Calculations on TaTiSi (tantalum titanium silicide) in No. 153 with PET-OMat-S (machine-learned potential) yield a formation energy of -0.41 eV atom⁻¹.
Calculations on Ge2SbV in No. 160 with PBE yield a formation energy of 0.22 eV atom⁻¹.
Calculations on HfO6SnTe2Zr2 in No. 42 with PBEsol yield a formation energy of -2.31 eV atom⁻¹.
Calculations on ZrWTaC3 in P3m1 with revPBE (remark: doubtful: it includes the strain energy of another functional's geometry) yield a formation energy of -0.50 eV atom⁻¹.
In experiments on MoMnO4 (C2/m), the formation enthalpy is -284.8 kcal/mol (298 K, solution calorimetry). With PBE, we obtain for MoMnO4 (molybdenum manganese oxide) in No. 65 a formation energy of -1.81 eV atom⁻¹.
With LDA, we obtain for CNTaZr in No. 156 a formation energy of -0.94 eV atom⁻¹.
With rev-vdW-DF2, we obtain for ordered Zr0.5Ti0.5Nb2N3 in No. 5 (remark: doubtful: it includes the strain energy of another functional's geometry) a formation energy of -1.43 eV atom⁻¹.
Experiment gives ClNa (Fm-3m) a formation enthalpy of -410 kJ/mol (298 K). Calculations on rock-salt ClNa with r2SCAN yield a formation energy of -2.09 eV atom⁻¹.
With SevenNet-l3i5 (machine-learned potential), we obtain for ordered K0.5Li0.5Ta0.5Nb0.5O3 in No. 146 a formation energy of -2.52 eV atom⁻¹.
With SevenNet-l3i5 (machine-learned potential), we obtain for PbSrHf2O6 (lead strontium hafnium oxide) in No. 38 a formation energy of -2.97 eV atom⁻¹.
With PBE, we obtain for the Au-Ni-Sn compound Au3NiSn4 in No. 164 (remark: doubtful: it includes the strain energy of another functional's geometry) a formation energy of -0.19 eV atom⁻¹.
Calculations on Hf2Ti2VN5 (hafnium titanium vanadium nitride) in No. 139 with PBE yield a formation energy of -1.56 eV atom⁻¹.